* interstitial oxygen in an m-HfO$_{2}$(001) stack contacted on both sides by TaN(001) electrodes, distance to the outermost electrode plane 2.0 Å, interface 2, sheet density 7.5×10¹³ cm⁻²: LAK (remark: one site in one model; not checked against measurements) formation energy with the electron reservoir at the electrode Fermi level and O$_{2}$ molecules as the atomic reservoir -5.82 eV
* diamond (carbon), nitrogen in an interstitial position, chemical potentials referenced to the elemental phases: r2SCAN with HSE06 band edges (remark: a lower state may be missing; not checked against measurements) defect formation energy E^f for a mid-gap Fermi level 9.90 eV, thermodynamically stable charge state at E$_{F}$ = E$_{VBM}$ + E$_{g}$/2 0.00 e
* molybdenum mononitride (MoN) in Pnma, W dissolved, chemical potentials bounded by the elemental phases or spontaneous vacancy formation, competing compounds not considered: optB86b-vdW on r2SCAN geometries (remark: not checked against measurements; the perfect host can distort, which makes this less sure; this route is in doubt) activation energy for interstitial diffusion at equilibrium under Mo-rich conditions, referenced to the most stable site 10.70 eV, activation energy for interstitial diffusion at equilibrium under N-rich conditions, referenced to the most stable site 11.78 eV
* α-quartz SiO2 in P3221, Se on O's site, charge -1, spin 1/2, about C1 symmetry, nucleus: O with 2 Si at 1.60 to 1.69 Å, 1.69 Å from the atom with the most spin: HSE06 (remark: this charge is never the stable one) ¹⁷O isotropic hyperfine coupling constant -103 MHz, axial component of the ¹⁷O hyperfine tensor, (A∥ − A$_{iso}$)/2 -17.5 MHz, ¹⁷O quadrupole coupling constant -4.19 MHz, η$_{EFG}$ 0.73, local spin population from Voronoi analysis 0.117 electrons, s-projected spin magnetization within the atom's PAW sphere 0.011 electrons
* indium gallium zinc oxide (InGaZnO$_{4}$) in P2/m, pair made of a gallium antisite on the zinc site and a zinc monovacancy, Ga/Zn row ordering, q = 0, S = 1/2, near-Cs symmetry: HSE06 (remark: this charge is never the stable one) net spin magnetization summed over all Ga sites 0.00 electrons, net spin magnetization summed over all In sites -0.02 electrons, net spin magnetization summed over all O sites 1.02 electrons, net spin magnetization summed over all Zn sites 0.00 electrons
* cyclo[CCHCHCHCH] adsorbed on Al/Sc-terminated Al3Sc(111) precovered with 10.3 N per nm², 1.16 nm² cell: rev-vdW-DF2 (remark: the surface itself rearranges; may include a further rebuilding of the surface) d(C_ads–Al_surf), shortest 1.98 Å, d(C_ads–Sc_surf), shortest 2.47 Å, longest carbon-carbon bond length in the adsorbate 1.45 Å, maximum C-H bond length within the adsorbate 1.10 Å
* Ta$_{48}$Si$_{12}$N$_{40}$ as a non-crystalline solid, melt-quench model, fixed atomic positions: LDA + Kubo-Greenwood on PBEsol geometries (remark: the same calculation in r2SCAN missed its lab check on glasses; a learned potential made the glass) electrical resistivity in the T → 0 limit 255 micro-ohm cm
* 4H-SiC in P63mc, interstitial B, in its lowest form at each charge: r2SCAN (remark: not checked against measurements) trap level E$_{t}$ − E$_{v}$ (+3/+2) 0.53 eV, pressure coefficient of the energy separation from the VBM up to the (+3/+2) level 7 meV/GPa, linear pressure coefficient of E$_{CBM}$ − ε(+3/+2) -4 meV/GPa
* hafnium dioxide (HfO$_{2}$) in Pca2$_{1}$, gold in an interstitial position: HSE06 (remark: a lower state may be missing; spin-orbit coupling matters here, and is left out; the carriers may be the host's own; less sure for a partly filled d or f shell; a charge may not be stable; the host's gap may be too narrow; this method missed its lab check) trap level E$_{t}$ − E$_{v}$ (+4/+3) 0.16 eV, trap depth E$_{c}$ − E$_{t}$ (+4/+3) 5.91 eV
* iridium (Ir) in Fm$\bar{3}$m, freestanding 2.31 nm (100) film, at 300 K, for charge transport in the [011] direction in a slab of 12 atomic planes: PBEsol + non-self-consistent spin-orbit coupling on rescaled r2SCAN geometries (remark: not checked against measurements) Sharvin conductance per unit width 44.3 G₀/nm, specific ballistic conductance G$_{b}$/A 1.49 ×10¹⁵ S/m², conductance per unit cross section relative to bulk in the ballistic limit 0.769, ratio of electrical conductivity to that of the bulk for a common constant relaxation time 0.621
* amorphous Al2O3 with 7.2 OH per nm², F atom (bonded to B; accepting an H bond from O; one of 3 alike) of intact adsorbed BF3, coverage 0.90 per nm²: PBEsol ΔSCF on r2SCAN+rVV10 geometries (remark: its lab check passed, but had no case like this; one small patch, and a learned potential made the glass; the surface is metastable, as it has a lower form; a bond of the surface opens) F 1s XPS binding energy referred to the vacuum level of the surface before adsorption and calibrated to a single measured peak 691.28 eV
* pristine W(110), F atom (bonded to Si, and to W of the surface; F-Si 1.84 Å, F-surface W 2.12 Å; one of 2 alike) of intact adsorbed SiF4, coverage = 0.88/nm2: r2SCAN ΔSCF on r2SCAN+rVV10 geometries (remark: its lab check passed, but had no case like this; partly dissociated, with a bond stretched by over 18%; at best metastable, as a reacted form is lower) F 1s binding energy (referenced to the Fermi level, calibrated to one measured line) 684.76 eV